Simulation summary

formula  symmetry  theory  result
cubic perovskite cesium europium trichloride  -  r2SCAN+rVV10  field gradient Vzz (Cs) 0.00 ×10²¹ V/m²; field gradient Vzz (Eu) 0.00 ×10²¹ V/m²; field gradient Vzz (Cl) 1.33 ×10²¹ V/m²; field gradient's asymmetry (Cl) 0.00; quadrupole coupling size (Cl) 2.62 MHz; highest NQR line (Cl) 1.31 MHz
tetragonal As4 Ca2 Pd3 Rh1  P-4m2, tetragonal  DFT (r2SCAN)  absorption of a small sphere in water (400 to 700 nm) 28 μm²/μm³; absorption of a small sphere in water (700 to 1350 nm) 5.4 μm²/μm³
monoclinic Au1 Cu2 Sc8  C2/m, monoclinic  DFT (r2SCAN)  plasma frequency 1.87 eV; rms Fermi velocity 2.22 ×10⁵ m/s; resistivity times mean free path 36.9 ×10⁻¹⁶ Ω m²; lowest plasma frequency 0.86 eV; highest plasma frequency 2.88 eV; resistivity times mean free path along best axis 18.5 ×10⁻¹⁶ Ω m²
Sc2PtZn3  Fmmm  DFT (r2SCAN)  density 7.88 g/cm³
orthorhombic B1 Mn1 O4 Pb1  Pnma, orthorhombic  r2SCAN+U  field gradient Vzz (Pb) -21.3 ×10²¹ V/m²; field gradient's asymmetry (Pb) 0.89; field gradient Vzz (Mn) -1.72 ×10²¹ V/m²; field gradient's asymmetry (Mn) 0.41; quadrupole coupling size (Mn) 13.7 MHz; highest NQR line (Mn) 3.99 MHz
monoclinic Cu1 La2 Zn2  C2/m, monoclinic  DFT (r2SCAN)  elastic constant (C46) 2.7 GPa
monoclinic H1 O5 S1 Sc1  C2/c, monoclinic  hybrid DFT (HSE06)  theoretical band gap 6.67 eV
hexagonal Ge1 Pd6 Sn2  P-62m, hexagonal  DFT (r2SCAN)  mean Bader charge (Pd) -0.32 e; mean Bader charge (Sn) 0.71 e; mean Bader charge (Ge) 0.47 e
hexagonal Ga3 Mg2 Pd1  P63/mmc, hexagonal  DFT (r2SCAN)  field gradient Vzz (Mg) 0.48 ×10²¹ V/m²; field gradient's asymmetry (Mg) 0.00; quadrupole coupling size (Mg) 2.29 MHz; highest NQR line (Mg) 0.686 MHz; field gradient Vzz (Pd) -2.23 ×10²¹ V/m²; field gradient's asymmetry (Pd) 0.00
monoclinic Er1 K3 S6 Sc2  C2/m, monoclinic  DFT (r2SCAN)  volume 23.8 Å³/atom
alpha-Zr2O(PO4)2  C2/m  r2SCAN shifted to the HSE06 gap  onset of direct absorption at 1 per μm 6.32 eV; theoretical onset above band gap 0.28 eV; onset of direct absorption at 10 per μm 6.45 eV; direct absorption at 589 nm 0.00 per μm; efficiency of an ideal solar cell 0.5 μm thick by direct absorption 0.0 %
YScNiRh  F-43m  DFT (r2SCAN)  absorption of a small sphere in water (400 to 700 nm) 21 μm²/μm³; absorption of a small sphere in water (700 to 1350 nm) 8.1 μm²/μm³
trigonal F6 Ge1 Li1 Na1  P312, trigonal  DFT (r2SCAN)  energy above hull 0.0 meV/atom; cohesive energy 4.26 eV/atom; density 3.38 g/cm³
C14H18CuIN4S2  C2/c  r2SCAN+rVV10  field gradient Vzz (Cu) 13.1 ×10²¹ V/m²; field gradient's asymmetry (Cu) 0.20; quadrupole coupling size (Cu) 69.7 MHz; highest NQR line (Cu) 35.1 MHz; field gradient Vzz (S) -21.4 ×10²¹ V/m²; field gradient's asymmetry (S) 0.82
triclinic C30H15IN9  P1, triclinic  r2SCAN+rVV10 shifted to the HSE06 gap  onset of direct absorption at 10 per μm 1.46 eV; efficiency of an ideal solar cell 0.5 μm thick by direct absorption 7.8 %
cubic In2 Ni1  Fm-3m, cubic  DFT (r2SCAN)  nearest neighbours (Ni–In) 2.67 Å
tetragonal Eu2 Li6 P5  I4/mmm, tetragonal  DFT (r2SCAN)  site moments (Eu) 6.70 μB
trigonal Ba3 Cu2 Mg2 P4  P-3m1, trigonal  DFT (r2SCAN)  electrons per atom (filled shells, Ba 5p) 6.0; band centre from the valence band top (filled shells, Ba 5p) -13.66 eV; electrons per atom (filled shells, Cu 3d) 9.8; band centre from the valence band top (filled shells, Cu 3d) -2.93 eV; electrons per atom (filled shells, P 3p) 4.8; band centre from the valence band top (filled shells, P 3p) -2.52 eV
NiIrAsO6  P-31c  r2SCAN+U  elastic constant (C11) 357 GPa; elastic constant (C12) 169 GPa; elastic constant (C13) 88.2 GPa; elastic constant (C33) 192 GPa; elastic constant (C44) 72.3 GPa; elastic constant (C15) -5.9 GPa
monoclinic Bi6 Ir1 Ru1  C2/m, monoclinic  r2SCAN+rVV10  theoretical band gap with spin-orbit coupling 0.00 eV
monoclinic Ni1 Pt1 Se4  P2/m, monoclinic  r2SCAN+rVV10  shear modulus 30.0 GPa; Young's modulus 76.3 GPa; Poisson ratio 0.27; density 8.10 g/cm³; hydrostatic bulk modulus 40.7 GPa; universal anisotropy index 4.2
monoclinic F8 Ge2 Zr1  C2/m, monoclinic  r2SCAN+rVV10  formation energy -2.99 eV/atom
monoclinic Mg2 Sc1  C2/m, monoclinic  DFT (r2SCAN)  field gradient Vzz (Sc) 0.95 ×10²¹ V/m²; field gradient's asymmetry (Sc) 0.31; quadrupole coupling size (Sc) 5.08 MHz; highest NQR line (Sc) 1.08 MHz
triclinic Cl8 Li2 Os1 Sr1  P-1, triclinic  r2SCAN+rVV10 shifted to the HSE06 gap  refractive index at 589 nm (at 3° from c) 1.89; refractive index at 589 nm (at 46° from b) 1.95; refractive index at 589 nm (at 41° from a) 2.14